Computed values

* wurtzite AlN [P63mc], interstitial H, charge 0, spin 1/2, about C3v symmetry, nucleus: Al with 4 N at 1.88 to 1.90 Å, 3.96 Å from the atom with the most spin, mean of 3 alike: HSE06 (remark: this charge is never the stable one; the isotropic part lacks core polarization) isotropic hyperfine parameter a for ²⁷Al 27.7 MHz, axial hyperfine coupling constant b of ²⁷Al with A∥ = a + 2b 2.71 MHz
* alpha-Al2O3, complex formed by a Si atom occupying an Al lattice site and the Al vacancy (Si(Al)–V(Al)), charge -1, spin 1/2, about C1 symmetry, nucleus: Al with 6 O at 1.91 to 1.93 Å, part of the defect, 3.75 Å from the atom with the most spin: PBEsol on HSE06 geometries (remark: the isotropic part lacks core polarization) isotropic hyperfine parameter a for ²⁷Al -0.66 MHz, axial hyperfine coupling constant b of ²⁷Al with A∥ = a + 2b 0.27 MHz